When SnIrZr in P-62m, hexagonal is calculated with DFT (r2SCAN), the formation energy is -0.81 eV atom⁻¹. We ran DFT (PBEsol) on eta-carbide-type Pd2Zr4O and found that its formation energy is -1.23 eV atom⁻¹. When Hg2CdO6Se in P-1, triclinic is calculated with r2SCAN+rVV10, the formation energy is -0.82 eV atom⁻¹. When La4Ti3O8S4 in C2 is calculated with hybrid DFT (HSE06), the formation energy is -3.05 eV atom⁻¹. We ran DFT (r2SCAN) on InSr3O in Pm-3m, cubic and found that its formation energy is -1.46 eV atom⁻¹. When RbHf2As3O12 in R-3c, rhombohedral is calculated with DFT (r2SCAN), the formation energy is -2.31 eV atom⁻¹. When selenium hexafluoride in R-3, rhombohedral is calculated with r2SCAN+D4, the formation energy is -1.79 eV atom⁻¹. We ran DFT (r2SCAN) on BiLi3Br6 in C2, monoclinic and found that its formation energy is -1.37 eV atom⁻¹. When InTa4C2 in Cmcm, orthorhombic is calculated with DFT (r2SCAN), the formation energy is -0.34 eV atom⁻¹. We ran hybrid DFT (HSE06) on BiMg2O2(AsO4) in Cmcm and found that its formation energy is -1.94 eV atom⁻¹. When beta1-AlCu3 in Fm-3m, cubic is calculated with DFT (r2SCAN), the formation energy is -0.18 eV atom⁻¹. In experiments on AlCu3 (phase not stated), the formation enthalpy is -16.8 kcal/mol, or -0.182 eV/atom (298 K). When C4H10N2S in P21/c is calculated with r2SCAN+rVV10, the formation energy is -0.19 eV atom⁻¹. When Ca2VO3 in P-3m1 is calculated with hybrid DFT (HSE06), the formation energy is -2.81 eV atom⁻¹. We ran DFT (r2SCAN) on InPd8Sb2 in C2/m, monoclinic and found that its formation energy is -0.44 eV atom⁻¹. When HgCu2GeTe2Se2 in C2, monoclinic is calculated with HSE06+D3, the formation energy is -0.23 eV atom⁻¹. We ran DFT (r2SCAN) on orthorhombic NiNdO3 and found that its formation energy is -2.45 eV atom⁻¹. When monoclinic cobalt diantimonide in P21/c, monoclinic is calculated with DFT (r2SCAN), the formation energy is -0.09 eV atom⁻¹. When it is measured, the formation enthalpy is -54 kJ/mol (298 K). We ran r2SCAN+D4 on tungsten difluoride dioxide in Pmc21, orthorhombic and found that its formation energy is -2.59 eV atom⁻¹. When Co13Pt3 in P-6m2 is calculated with DFT (r2SCAN), the formation energy is -0.05 eV atom⁻¹. When SnBaNa in Imm2, orthorhombic is calculated with DFT (r2SCAN), the formation energy is -0.54 eV atom⁻¹. When Al2Ru2LaB in P4/mmm, tetragonal is calculated with DFT (r2SCAN), the formation energy is -0.68 eV atom⁻¹. We ran DFT (r2SCAN) on BaLa2O4 in Pnma and found that its formation energy is -3.44 eV atom⁻¹. We ran DFT (r2SCAN) on Y3SiN2 in P63/mmc, hexagonal and found that its formation energy is -1.45 eV atom⁻¹. We ran DFT (r2SCAN) on Pd5CuSe8 in C2/m, monoclinic and found that its formation energy is -0.28 eV atom⁻¹.